Simulation summary

FeIr4Rh3 [C2/m], (010) surface, 5.4 Å film | PBEsol | density of states within about 0.2 eV of the Fermi level: 1.610 states/eV per atom | spin polarisation near the Fermi level: -0.89 % | largest spin moment on one atom: 2.914 μB
orthorhombic SrMg2Au(1 1 0) [Cmcm], 4.1 Å thick | PBEsol | density of states within about 0.2 eV of the Fermi level: 0.557 states/eV per atom
rhombohedral V3Mo2 [R-3m] | LDA | density of states within about 0.2 eV of the Fermi level: 0.837 states/eV per atom
Zr2NiSi2 [C2/m] | r2SCAN | density of states within about 0.2 eV of the Fermi level: 0.559 states/eV per atom
hexagonal IrB3 [P-6m2] | PBEsol | density of states within about 0.2 eV of the Fermi level: 0.393 states/eV per atom | mean Fermi velocity: 5.906 10⁵ m/s
tetragonal YIr4Ga6(0 0 1) [I-42m], 13.8 Å thick | MS0 | density of states within about 0.2 eV of the Fermi level: 0.577 states/eV per atom
orthorhombic SrNiGe2(1 0 0) [Cmmm], 8.3 Å thick | PBEsol | density of states within about 0.2 eV of the Fermi level: 0.603 states/eV per atom
TiMnIrZn, slab model of the (110) surface, ≈8 Å thick, Ti → Ta substitution at the outermost Ti sites | HSE06 | density of states within about 0.2 eV of the Fermi level: 0.232 states/eV per atom | spin polarisation near the Fermi level: 62.89 % | largest spin moment on one atom: 4.157 μB
orthorhombic Sr2Zn3 [Cmce] | PBEsol | density of states within about 0.2 eV of the Fermi level: 0.631 states/eV per atom | shear modulus (Hill average): 16.89 GPa | Young's modulus (Hill average): 43.83 GPa | Poisson's ratio (Hill average): 0.297 | longitudinal speed of sound in a polycrystal: 3.444 km/s | transverse speed of sound in a polycrystal: 1.850 km/s
TiTaMoRh [F-43m], (110) surface, 11.1 Å film | PBEsol | density of states within about 0.2 eV of the Fermi level: 0.654 states/eV per atom
GdSi, slab model of the (010) surface, ≈8 Å thick, Gd → Ti substitution at the outermost Gd sites | HISS | density of states within about 0.2 eV of the Fermi level: 0.203 states/eV per atom | spin polarisation near the Fermi level: 61.11 % | largest spin moment on one atom: 7.248 μB
orthorhombic ScInMnSe3(1 1 0) [Cmcm], 7.4 Å thick | PBEsol (remark: not the ground state) | density of states within about 0.2 eV of the Fermi level: 0.266 states/eV per atom | spin polarisation near the Fermi level: -33.13 % | largest spin moment on one atom: 3.950 μB
tetragonal Y2RhAl4Ge2(1 0 0) [I4/mmm], 4.2 Å thick | HSE06 | density of states within about 0.2 eV of the Fermi level: 0.384 states/eV per atom
Mo2CoB2, slab model of the (100) surface, ≈11-Å-thick layer | PBEsol | density of states within about 0.2 eV of the Fermi level: 0.709 states/eV per atom
tetragonal Zr3ZnIn2(1 1 0) [P4/mmm], 4.4 Å thick | HISS | density of states within about 0.2 eV of the Fermi level: 1.207 states/eV per atom
orthorhombic Ni3Sn(0 0 1) [Pmmn], 9.0 Å thick | PBEsol | density of states within about 0.2 eV of the Fermi level: 0.989 states/eV per atom
tetragonal Ta4Rh5In(1 0 1) [P4/mmm], 8.5 Å thick | MS0 | density of states within about 0.2 eV of the Fermi level: 0.827 states/eV per atom
Ti4InC2P [P-6m2], (11-20) surface, 4.7 Å film | TASK | density of states within about 0.2 eV of the Fermi level: 0.505 states/eV per atom
triclinic AgC2S2O6F6 [P-1], freestanding sheet, 2 ML | HSE03 | density of states within about 0.2 eV of the Fermi level: 0.105 states/eV per atom
tetragonal W3RuIr2(1 0 1) [P4/mmm], 10.7 Å thick | HSE12s | density of states within about 0.2 eV of the Fermi level: 0.685 states/eV per atom
tetragonal Sc4TiSb5(1 0 0) [I4/mmm], 8.1 Å thick | r2SCAN | density of states within about 0.2 eV of the Fermi level: 0.472 states/eV per atom
monoclinic CaLa2Ni4Ga2(0 1 0) [C2/m], 6.2 Å thick | BEEF-vdW | density of states within about 0.2 eV of the Fermi level: 0.836 states/eV per atom
monoclinic Ag4Al7(0 0 1) [C2/m], 19.7 Å thick | PBEsol | density of states within about 0.2 eV of the Fermi level: 0.330 states/eV per atom
Ca2PtAs2, slab model of the (001) surface, ca. 10 Å thick, in the ordered crystal's own setting, outermost As sites occupied by P | SG4 | density of states within about 0.2 eV of the Fermi level: 0.575 states/eV per atom
Nb5Pd4Au [P4/mmm], (110) surface, 7.9 Å film | PBEsol | density of states within about 0.2 eV of the Fermi level: 1.002 states/eV per atom
tetragonal Cr2Co(1 0 1) [I4/mmm], 9.4 Å thick | PBEsol | density of states within about 0.2 eV of the Fermi level: 1.276 states/eV per atom
monoclinic Ti4Mo(0 1 0) [P2_1/m], 6.5 Å thick | r2SCAN | density of states within about 0.2 eV of the Fermi level: 1.717 states/eV per atom
rhombohedral Zr2S3(11-20) [R-3], 12.3 Å thick | LDA | density of states within about 0.2 eV of the Fermi level: 0.421 states/eV per atom
orthorhombic La2NiGaSi2(1 0 0) [Imm2], 4.1 Å thick | HSE06 | density of states within about 0.2 eV of the Fermi level: 0.533 states/eV per atom
L12 TaRh3(1 1 1) [Pm-3m], 8.9 Å thick | r2SCAN+SOC | density of states within about 0.2 eV of the Fermi level: 0.968 states/eV per atom
orthorhombic BaPtBi3(0 1 0) [Pmn2_1], 6.5 Å thick | vdW-DF-C09 | density of states within about 0.2 eV of the Fermi level: 0.718 states/eV per atom
trigonal Sc3HfC2Sb2 [P3m1] | r2SCAN+SOC | density of states within about 0.2 eV of the Fermi level: 0.461 states/eV per atom